First-principles data

crystal, symmetry, theory, remark, calculated band gap [eV]
AgAlAsAuS4, P1, HISS, doubtful: it relaxed to a cell whose proportions differ from the given one's by over 8%, 3.1
ClIPb, P3m1, r2SCANh, -, 3.5